First-principles data

Within r2SCAN+rVV10, Y5BiTe5 (C2/m) is found to have a barycentre of the filled part of the Te 5s band referenced to the Fermi energy of -12.25 eV, a Te 5p electron count per atom (filled states) of 4.6 and a barycentre of the filled part of the Te 5p band referenced to the Fermi energy of -3.87 eV.